Computed values

LAK ΔSCF on r2SCAN geometries run on m-phase HfO2(010) film between TiN(001) contacts with 7.5 added oxygen atoms per square nanometer, Ti atom (bonded to 3 O at 1.92 to 2.19 Å and 3 N at 2.12 to 2.25 Å; bonded to the added O; 0.4 Å outside the electrode's outer plane) at O on N's site (0.3 Å into the electrode from the electrode's outer plane) in a stack (remark: atoms' shifts narrowly missed their lab check; one small model of the interface) finished: Ti 2p binding energy shift with respect to the same atom without the defect = 0.14 eV